First-principles data

BaSc2Zr (P-6m2, hexagonal) | PET-OMat-S (machine-learned potential) | min. optical phonon freq. at Γ (imag. as negative): 23.03 1/cm
CdMgO3Zn (P3m1, trigonal) | GGA-PBE | min. optical phonon freq. at Γ (imag. as negative): 96.17 1/cm